DFT results

Calculations on CsUAuTe3 (space group Cmcm) with GGA-PBEsol yield a cell volume per atom of 33.9 Å³ per atom. With GGA-PBEsol, we obtain for Fe4CoNi3 (space group P4mm, #99) (+3% biaxial strain in the (100) plane) a cell volume per atom of 11.2 Å³ per atom. With GGA-PBEsol, we obtain for Co2Ga2Ge (space group P-3m1, #164) (-1% biaxial strain in the (0001) plane) a cell volume per atom of 13.2 Å³ per atom. With GGA-PBEsol, we obtain for InAl7N2P6 (space group Pmm2) (+1.2% uniaxial strain along [010]) a cell volume per atom of 18.0 Å³ per atom. With PET-MAD-S 1.6+D3(BJ) (machine-learned potential), we obtain for N2O (space group Pnma, #62) a cell volume per atom of 15.6 Å³ per atom. With rVV10, we obtain for TaMnSe5 (space group P2_1/m, #11) (+0.75% uniaxial strain along [010]) (remark: not the ground state) a cell volume per atom of 22.6 Å³ per atom. With HSE06+D3, we obtain for HSbTe2 (space group C2/m, #12) a cell volume per atom of 29.0 Å³ per atom. With r2SCAN meta-GGA, we obtain for Cs4PtO4 (space group C2/m, #12) a cell volume per atom of 24.4 Å³ per atom.